Calculated properties

RPBE gives Co diffusion along the Σ13 (31-40)[0001] symmetric tilt grain boundary in hcp Ru (remark: the same calculation in r2SCAN missed its lab check) an energy of substitutional Co above the most favourable Co configuration there of 0.00 eV, an excess energy of the Co_Ru–V_Ru defect complex over the most favorable Co state there of 1.12 eV and an excess energy of interstitial or interstitialcy Co over the most favorable Co state there of 1.11 eV.

r2SCAN+rVV10 predicts that aniline adsorbed on bare monoclinic ZrO2(001) (intact molecule, surface coverage 0.93 nm^-2) (remark: the surface is metastable, as it has a lower form) has a deformation energy of the substrate of 0.23 eV, a ΔE_def of the adsorbate of 0.08 eV, an interaction energy of adsorbate and substrate frozen in their adsorbed geometries of -1.85 eV and a nonlocal dispersion contribution to the adsorption energy of -0.40 eV.

r2SCAN+rVV10 predicts that one Re atom on free-standing monolayer 1H-WS2 with two neighbouring S vacancies in the upper face (where it lands from below) (remark: this method missed its lab check) has a Δz from the sheet mid-plane (positive upward) of -1.45 angstrom.

r²SCAN predicts that the V_N–P complex in ZrN in Fm-3m (nearest neighbors of P: 6 Zr) (remark: rough, from a coarse k-mesh) has a relaxation volume ΔV_rel of 12.4 Å3.

DD-PBE0 on HSE06 geometries gives a complex of B substituting for C and vanadium substituting for Si in 4H-SiC (4H polytype, charge -1, spin 1/2, on the quasi-cubic site of C and the quasi-cubic site of Si, about Cs symmetry, nucleus: C with 3 Si at 1.85 to 1.87 Å and 1 V at 1.97 Å, 1.97 Å from the atom with the most spin) (remark: a mean over unlike nuclei or directions; sensitive to the k-mesh) a ¹³C isotropic hyperfine parameter a_iso of -17.0 MHz, an axial component b of the carbon-13 hyperfine tensor (A∥ = a + 2b) of -0.85 MHz and a site spin magnetisation (Voronoi-cell integration) of -0.006 electrons.

HSE06 gives the (B(Ga)–Ca(Ga)) defect complex in alpha-GaN (charge 0, spin 1/2, about Cs symmetry, nucleus: N with 4 Ga at 1.94 to 1.95 Å, 2.99 Å from the atom with the most spin, mean of 2 alike) a smallest-magnitude principal value of the ¹⁴N hyperfine tensor of 1.80 MHz, a principal component of A(¹⁴N) with the second-largest magnitude of 1.81 MHz, a largest-magnitude principal value of the ¹⁴N hyperfine tensor of 9.66 MHz and a core spin-polarisation contribution to the ¹⁴N Fermi contact term of -2.53 MHz.

GGA-PBEsol predicts that the band of the symmetric B-Cl stretch of Cl bonded to B (mixed with the Si-B stretch of B bonded to two Cl and Si; the higher in wavenumber of 2 such; one mode per cell) at the reacting site after the step Si-H* + BCl3 → Si-BCl2* + HCl on Si(100)-(2×1)-H phase with all dimers doubly occupied as H–Si–Si–H (supercell cross-section 1.2 nm²) (remark: the product may have lower forms) has a ⟨d⟩ of the stretching bonds of 1.748 angstrom.

ωB97X-D3(BJ) gives the exchange reaction PtH(CH3)(CO)2(g) + AlH3(g) → PtH2(CO)2(g) + AlH2(CH3)(g) a r(Pt–C) of the reacting bond in the first reactant of 2.09 angstrom, a Pt–C Mayer bond order in the first reactant (reacting bond) of 0.86, a Hirshfeld charge of Pt in the first reactant of 0.19 e, a r(Al-H) for the reacting bond of reactant 2 of 1.59 angstrom, a second-reactant Mayer bond order for the Al–H bond that undergoes reaction of 0.95 and a Hirshfeld partial charge on the Al atom of the second reactant of 0.49 e.

r2SCAN+rVV10 predicts that a V_S+NH defect near the interface of a-Al2O3 on single-layer MoS2 (defect depth 1.5 Å from interface 1, host monolayer MoS2) (remark: one site in one model; shallow levels aren't counted; the passivant doesn't stay bonded at the defect) has a charge state of lowest formation energy for E_F at the MoS2 monolayer VBM of 2 e and a q_stable (E_F = E_CBM of monolayer MoS2) of 0.00 e.

PBE0-D3(BJ)/SMD//B3LYP-D4 with no outer waters and a literature proton hydration energy gives the uptake of one H2O molecule by [MoO2(C6H5O2)2](aq) yielding [MoO2(C6H4O2)(C6H5O2)(H2O)]⁻(aq) plus H⁺(aq) (ligand, in any protonation state: catecholate) (remark: the same calculation in ωB97M-V/SMD missed its lab check; the method's mean absolute error on like measurements is 4.1 log units) a −log₁₀ K_a (T = 25 °C) of 0.2.

LC-ωPBE-D3(BJ)/SMD//B3LYP-D4 with no outer waters and a literature proton hydration energy predicts that the dissociation of [Ce(C3H2O4)2(H2O)4]⁻ in water into [Ce(C3H2O4)2(OH)(H2O)2]²⁻, H2O and H⁺ (ligand, in any protonation state: malonate) (remark: the same calculation in ωB97M-V/SMD missed its lab check; the method's mean absolute error on like measurements is 4.1 log units) has a −log₁₀ K_a (T = 25 °C) of 14.2.

r²SCAN predicts that B on Si's site next to N on O's site in alpha-quartz SiO2 in P3221 (in its lowest form at each charge) (remark: the spin is unsure; its two charges lie on unlike sites or axes; not checked against measurements) has a donor level (+/0) above E_v of 1.46 eV, a dε(+1/0)/dP, referenced to the VBM of 80 meV/GPa and a pressure coefficient of E_C − ε(+1/0) of 13 meV/GPa.

GGA-PBEsol gives Zn0.67Mg0.33O with 12.5% cation-site Al doping compensated by 6.25% cation-site vacancies in the layered-hexagonal (h-BN-type) phase, layers held planar (zero stress, one Zn23Mg16Al6O48 special quasirandom structure (SQS)) (remark: not checked against measurements) a unit-cell dimension a of 3.423 angstrom and a c of 4.275 angstrom.

ωB97X-D3(BJ) predicts that gaseous Co(CO)2(NO)(py) (name: dicarbonyl(nitrosyl)(pyridine)cobalt) has a Hirshfeld charge q(Co) of 0.02 e, a Hirshfeld group charge per coordinated carbonyl of -0.02 e, a Hirshfeld partial charge on the nitrosyl group of -0.22 e and a Hirshfeld partial charge on the C5H5N ligand of 0.24 e.

RPBE predicts that Bi-doped Σ9 (114)[1-10] symmetric tilt grain boundary in bcc Mo (one segregated atom for every 0.84 nm² of boundary) (remark: only its sign in r2SCAN was checked against measurements) has a Rice-Wang embrittlement energy per solute atom, signed negative for embrittlers and positive for cohesion enhancers, solute at its lowest-energy site on either fracture surface of -2.76 eV.

RPBE on r2SCAN geometries gives the point defect Sb(Al) in TiAl3 in I4/mmm (most stable of the symmetry-inequivalent sites, chemical-potential limits from the pure elements or the onset of spontaneous vacancies, other compounds neglected) (remark: not checked against measurements) a solution energy of Sb under Ti-rich conditions, relative to bulk Sb of -0.16 eV and a solution energy of Sb under Al-rich conditions, relative to bulk Sb of 0.36 eV.

TASK on r2SCAN+rVV10 geometries gives HfS2 (P-3m1) with 1.04% As substitution for S (3.1×10²⁰ cm⁻³) (bulk layered structure, periodically repeated neutral impurities, r2SCAN+rVV10 lattice of the pure host, spin-orbit coupling not included) (remark: not checked against measurements) an As contribution to the conduction band minimum of 0.1 % and a CBM exchange splitting ΔE_ex (minority − majority) of 0.004 eV.

rev-vdW-DF2 gives H2O* on Rh(111) bearing 2.5 pre-adsorbed N,N′-dimethylacetamidinate (Me-amd) ligands per nm² (1.57 nm² cell, Me-amd: N,N'-dimethylacetamidinate) (remark: this method missed its lab check on clean surfaces; the clean surface's cell may differ in width; it binds differently on the clean surface) a weakening of adsorption relative to the clean surface (positive if weaker) of -0.07 eV.

RPBE gives a single Pd adatom on Al(111) (remark: the same calculation in r2SCAN+rVV10 missed its lab check on metal adatoms) an adsorption energy relative to the free atom (negative = bound) of -3.712 eV.

r2SCAN-D4//ωB97X-D3(BJ) predicts that the gas-phase ion-pair formation e⁻ + CoCp(CO)(thf) → Co(CO)(thf)⁺ + Cp⁻ + e⁻ (thf: tetrahydrofuran) (remark: not checked against measurements; the double hybrid and the other functionals disagree; a ground state's spin is unsure) has a thermochemical threshold at 0 K of 7.18 eV.

binary-encounter-Bethe (BEB) theory on G0W0 levels//ωB97X-D3(BJ) predicts that gaseous LaI2 (name: lanthanum diiodide) (remark: not checked against measurements) has a total EI cross section (8 eV) of 0.741 Å², a total EI cross section (10 eV) of 1.73 Å², a total EI cross section (12 eV) of 4.74 Å², a total EI cross section (15 eV) of 8.61 Å², a total EI cross section (20 eV) of 12.8 Å² and a total EI cross section (30 eV) of 17.1 Å².

ωB97M-V/SMD//B3LYP-D4 gives the third saddle point along the reaction path for Si–Ge bond rupture by HF in water-solvated Si(OH)3-Ge(GeH3)3 (cluster model for SiGe) (3 further explicit waters, etchant at 1 mol/L, associative path; at this point: H transfer) an IAO charge on the central Si atom of 2.01 e and a q_IAO(leaving Ge) of -0.29 e.

rev-vdW-DF2 gives AlCl2 on the Al-terminated (100) surface of NiAl a Bader charge on the adsorbate (net) of -0.85 e, a ΔΦ (after minus before adsorption) at one adsorbate per 1.0 nm² of 0.76 eV and a maximum harmonic vibrational wavenumber of the adsorbate of 511 cm^-1.

r2SCAN+rVV10 predicts that AlN with 6.25% cation-site Zr doping compensated by 2.08% cation-site vacancies in the layered-hexagonal (h-BN-type) phase, layers held planar (epitaxially strained to the (0001) plane of the wurtzite phase at -3% biaxial strain, single Al44Zr3N48 SQS) has a V per cation of 18.82 Å3, a c/a ratio of 1.525 and a σ_∥ (mean in-plane stress, tensile positive) of -49.1 GPa.

r2SCAN on r2SCAN+rVV10 geometries predicts that a Ti atom (in C6H16N2Ti; bonded to 2 N, and to 2 O of the surface) of the adsorbed product of the step O-H* + O-Ti(NEtMe)3* → (O)2Ti(NEtMe)2* + HNEtMe (earlier: Ti(NEtMe)4 binds at O-H and loses NEtMe as HNEtMe) on TiO2(001) (anatase, hydroxylated, terminal OH at 4.7 nm⁻²) (surface coverage 0.78 nm⁻²) (remark: the real surface's full reconstruction is left out; the product may have lower forms) has a Bader atomic charge q(Ti) in the electronic ground state of 2.09 e, an atoms-in-molecules (AIM) charge on Ti with the core vacancy present and its charge counted of 1.85 e and a gain in QTAIM electron population of the adsorbate due to the core hole (exaggerates the charge transfer) of 0.43.

r²SCAN gives cleavage along a (10-10) plane doped with S at N sites in TaN in P-6m2 (WC-type structure, 2.95 S per nm² or 1 per 4 primitive cells of the plane, neutral cell, cut between atomic planes 1.70 Å apart, with N outermost on one side and Ta on the other, with S on the relaxed surface after cleaving, on the side cut with N outermost) (remark: r2SCAN probably overstates the clean faces' magnetism) a partial charge on sulfur from Bader analysis of -1.03 e, a nearest S–Ta separation of 2.528 angstrom and a vertical position of S with respect to the outermost host atom (positive outward) of 0.77 angstrom.

r2SCAN+rVV10 gives an N atom (bonded to 2 C and Sn; N-C 1.44 Å, N-Sn 2.04 Å) of intact adsorbed Sn(NMe2)4 on pristine β-Si3N4(0001) (surface coverage 0.67 nm⁻²) (remark: the surface is metastable, as it has a lower form) a height relative to the topmost heavy atom of the surface before adsorption of 3.4 angstrom.

binary-encounter-Bethe (BEB) theory on G0W0 levels//ωB97X-D3(BJ) predicts that gaseous ZnCl(hmds) (name: (bis(trimethylsilyl)amido)chlorozinc) (remark: not checked against measurements) has a total EI cross section (70 eV) of 33.7 Å², a total EI cross section (100 eV) of 32.6 Å², a total EI cross section (200 eV) of 25.9 Å², a total EI cross section (500 eV) of 15.3 Å² and a total EI cross section (1000 eV) of 9.39 Å².

LAK on r2SCAN geometries gives an O atom (bonded to 2 In and 2 Zn; 3.13 Å from the defect) (the higher in coupling of 2 such) at an O vacancy holding one H (charge +1; as H on metal; the missing O was bonded to 1 In and 3 Zn; nearest metals Zn at 1.8 Å, Zn at 2.0 Å, In at 2.4 Å, Zn at 2.5 Å and Zn at 3.0 Å) in amorphous In-Zn-O with In:Zn = 1:3 (remark: such values missed their lab check; a learned potential made the glass) a ¹⁷O quadrupole coupling constant (C_Q) of 1.41 MHz.

rev-vdW-DF2 predicts that interstitial Re inside the layer in free-standing monolayer 2H-MoS2 (remark: the same atoms are lower as another defect; not checked against measurements) has a formation enthalpy of the neutral defect relative to hcp Re of 5.25 eV.

r²SCAN gives the (Ca(Y)–Si(Y)) defect complex in cubic Y2O3 (charge 0, C1 symmetry, local vibrational mode: the 4th highest of 4, mainly a stretch of O-Si) a highest single-atom kinetic energy fraction of the mode among 3 O neighbors at 1.69 Å from the defect Si atom of 0.44, a fraction of the mode's kinetic energy on one O atom 1.67 Å from the defect Si atom of 0.20, a proportion of the vibrational mode's kinetic energy carried by an O neighbour 1.69 Å away from the Si of the defect (2nd greatest share of 3 such neighbours) of 0.13, a fractional contribution of the defect's silicon atom to the kinetic energy of the mode of 0.10 and a fractional contribution to the mode's kinetic energy from the 3rd largest contributor of 3 oxygen atoms 1.69 Å from the defect's silicon of 0.10.

rev-vdW-DF2 predicts that an ordered monolayer of the phosphonic acid C6H7O3P (R-PO(OH)2 → RPO3H* + ½ H2, R = phenyl) on pristine Re(0001) (molecular coverage 5.08 nm⁻², 2 per periodic cell) has an average number of bonds anchoring the adsorbate to the surface of 3 per molecule and an average O–Re bond length (molecule–surface) of 2.26 angstrom.